wurtzite GaN in No. 186, Fe_i center, charge +3, spin 5/2, about C3v symmetry, nucleus: Ga with 4 N at 1.84 to 2.15 Å and 1 Fe at 2.43 Å, 2.43 Å from the atom with the most spin, mean of 3 alike | PBEsol on HSE06 geometries | quadrupole coupling eQVzz/h of ⁶⁹Ga -51.6 MHz | net spin on the atom (in its Voronoi cell) 0.004 electrons